## CaSb2F12 (R-3)
DD-r2SCANH with spin-orbit coupling results
difference between the lowest direct and fundamental band gaps (E_dir − Eg) in DD-r2SCANH: 0.00 eV

## CsBaNiO3 (P21/m)
r2SCAN+U results
formation energy: -1.75 eV/atom

## AsMnO6Pb2 (P21/m, #11)
r2SCAN+rVV10 results
net magnetic moment μ: 0.00 Bohr magnetons per atom

## Cs2GaH4Tl (Amm2, #38)
r²SCAN results
mass density: 4.56 g/cc
formation energy with respect to competing phases: 63 meV per atom
E_coh per atom: 2.16 eV/atom

## CrMoO6Y2 (P21/c, #14)
r²SCAN results
volume per atom: 11.6 Å3/atom

## In2MgP4Si (Pmn21, #31)
r²SCAN results
net magnetic moment μ: 0.00 Bohr magnetons per atom

## Ge2Ni6P (I4/mmm, #139)
r²SCAN results
formation energy: -0.28 eV/atom

## SO3 (Ama2)
HSE results
calculated direct gap Eg^dir: 6.66 eV

## LiO4RhSn (Imma, #74)
the RPA on the volume (on PBEsol's orbitals) results
V0 (RPA): 11.67 Å3/atom

## CsCuLa2Se6 (C2/c, #15)
r2SCAN+rVV10 results
mass density: 5.33 g/cc
formation energy with respect to competing phases: 18 meV per atom
E_coh per atom: 4.46 eV/atom

## As2GeMn3Ti3 (P-62m, #189)
r²SCAN results
formation energy: -0.70 eV/atom

## AlMn4Y3Zn (C2/m, #12)
r2SCAN+rVV10 results
largest site-resolved magnetic moment: 3.85 μ_B
saturation magnetization: 0.44 T
magnitude of the spin polarisation P at the Fermi energy: 3 %
energy of the lowest non-ferromagnetic order relative to the ferromagnetic state: -106.5 meV per magnetic atom